Simulation summary

DFT (PBEsol) run on wurtzite indium(III) arsenide (remark: doubtful) finished: c44 = 20.95 GPa, isotropic Poisson ratio (VRH) = 0.312, empirical-model Hv = 3.690 GPa, isotropic aggregate V_P = 3.989 km/s, transverse sound velocity v_t of the polycrystalline aggregate = 2.086 km/s, θ_D from the mean sound velocity = 228.7 K [measured: InAs (F-43m): Poisson's ratio = 0.28 (polycrystal), microindentation hardness = 380 kgf/mm², longitudinal speed of sound = 4.28 km/s, transverse speed of sound = 2.35 km/s; InAs (zinc blende, F-43m): Debye temperature = 247 K]
DFT (PBEsol) run on ordered Mg0.2Hg0.8Se (I-4m2, tetragonal) finished: enthalpy of formation = -0.4 eV/atom
GFN1-xTB (tight binding) run on SnSi6C7 (R3m, rhombohedral), at 2 GPa finished: average electron effective mass = 0.76 m_0
DFT (PBEsol) run on ordered Ba0.5Sr0.5TiO3 (P4/mmm, tetragonal) finished: volume per atom = 12 Å3/atom